Cm$_{2}$PoS$_{2}$ [P$\bar{3}$m1, #164] by HSE06 hybrid DFT => calculated direct band gap 2.85 eV, calculated E$_{g}$^SOC 1.74 eV
Au9 Mg2 Zn3 [C222, #21] by r2SCAN meta-GGA => real part of the relative permittivity at 633 nm -20, imaginary permittivity ε″ at 633 nm 15
Fe1 Ga1 Nb1 Rh1 [F$\bar{4}$3m, #216] by r2SCAN meta-GGA => volume per atom 14 Å³/atom
Ag1 O6 V2 [P$\bar{1}$, #2] by r2SCAN meta-GGA => volume per atom 12 Å³/atom
Mn1 Si2 Ta1 Y2 [P$\bar{4}$m2, #115] by r2SCAN meta-GGA => interband imaginary permittivity ε″ at 3 eV 14, interband imaginary permittivity ε″ at 5 eV 9.2
Co1 Fe1 Ga1 Ru1 [F$\bar{4}$3m, #216] by r2SCAN meta-GGA => modulus of elasticity in shear 87.8 GPa, tensile modulus 231 GPa, ν 0.32, ρ 9.50 g/cc, bulk modulus B 212 GPa, A^U 1.5
LaScMgIn [F-43m] by r2SCAN meta-GGA => interband imaginary permittivity ε″ at 3 eV 15, interband imaginary permittivity ε″ at 5 eV 5.3
Ba1 Mn1 Ni1 P2 [I$\bar{4}$m2, #119] by r2SCAN meta-GGA => magnetization 0.36 T, DOS spin polarization at E$_{F}$ 99 %
Ir4 Ni1 Ru4 [I4/mmm, #139], 99Ru nuclear gamma resonance (NGR) spectrum by r2SCAN meta-GGA => isomeric shift of ruthenium referred to Ru metal -0.04 mm/s, e²qQ for Ru 0.21 mm/s, V$_{zz}$ at the Ru nucleus 2.77 ×10²¹ V/m², EFG asymmetry parameter η at the Ru site 0.22
Al1 Ge4 Ni2 Y4 [C2/m, #12] by r2SCAN meta-GGA => interband ε$_{2}$ averaged over 800–2500 nm 22
C20H30N10P2PtS2 [P-1] by r2SCAN+rVV10 => band gap pressure coefficient -67.9 meV/GPa, calculated volume deformation potential of the band gap a$_{V}$ 0.93 eV, calculated direct-gap volume deformation potential a$_{V}$ 0.79 eV, bulk modulus B 13.8 GPa
Br3 K5 O2 Rb2 [I4/mmm, #139] by r2SCAN+rVV10 => average partial charge on rubidium by Bader partitioning 0.81 e, average partial charge on potassium by Bader partitioning 0.79 e, average partial charge on oxygen by Bader partitioning -1.52 e, average partial charge on bromine by Bader partitioning -0.85 e
Au1 Ba4 Li1 O6 [Cmcm, #63] by r2SCAN meta-GGA => electron occupation of the 5p subshell per barium atom 5.9, occupied Ba 5p band centre relative to the VBM -11.11 eV, electron occupation of the 5d subshell per gold atom 8.8, occupied Au 5d band centre relative to the VBM -4.78 eV, electron occupation of the 2p subshell per oxygen atom 5.3, occupied O 2p band centre relative to the VBM -1.63 eV
Al4 La1 Pt1 [Cmcm, #63] by r2SCAN meta-GGA => ρ × λ (worst axis) 35.6 ×10⁻¹⁶ Ω m²
sarcopside Fe3(PO4)2 [P21/c] by r2SCAN+U => electron DOS effective mass 18 mₑ, effective density of states in the conduction band at room temperature 1.8e+21 per cm³, ΔE to next CB (same spin) 0.00 eV, spin splitting between the conduction band edges 0.03 eV, density of states effective mass of holes 23 mₑ, N$_{v}$ at room temperature 2.8e+21 per cm³
Ni1 Pd2 Sc3 Sn3 [P$\bar{6}$2m, #189] by r2SCAN meta-GGA => absorption cross section per unit volume of a small sphere in water from 400 to 700 nm 12 μm²/μm³, absorption cross section per unit volume of a small sphere in water from 700 to 1350 nm 3.9 μm²/μm³
Ba1 Cu1 La1 O6 Ru1 [P1, #1] by r2SCAN meta-GGA => E_above_hull 34 meV atom⁻¹, E$_{coh}$ 5.48 eV/atom, ρ 7.02 g/cc
F6 O9 Si2 Ti1 Y4 [Cmcm, #63] by r2SCAN meta-GGA => energy separation between the two highest valence bands 0.09 eV
hcp Au [P63/mmc] by r2SCAN meta-GGA => reflectivity at 450 nm 51 %, reflectivity at 550 nm 52 %, reflectivity at 633 nm 82 %, reflectivity at 650 nm 87 %
Au1 Cu4 Ni1 [C2/m, #12] by r2SCAN meta-GGA => first-neighbor distance r(Cu–Cu) 2.49 angstrom, minimum Ni–Cu interatomic distance 2.54 angstrom, minimum Cu–Au interatomic distance 2.61 angstrom
Au1 Cu3 Ga4 Y2 [P$\bar{4}$m2, #115] by r2SCAN meta-GGA => calculated band gap 0.0 eV
Ag1 La8 Sn2 [C2/m, #12], 119Sn nuclear gamma resonance (NGR) spectrum by r2SCAN meta-GGA => δ(Sn) relative to CaSnO$_{3}$ or SnO$_{2}$ 1.84 mm/s, tin quadrupole splitting Δ -0.39 mm/s, V$_{zz}$ at the Sn nucleus 4.54 ×10²¹ V/m², EFG asymmetry parameter η at the Sn site 0.46
Hf1 Sc3 Zn8 [P3m1, #156] by r2SCAN meta-GGA => formation energy -0.3 eV/atom
C14H12CdN4OS2 [C2/c] by r2SCAN+rVV10 => hole mass along an axis tilted 29° from [101] 1.0 mₑ, hole effective mass along [010] 4.3 mₑ, hole mass along an axis tilted 10° from [10$\bar{1}$] 10 mₑ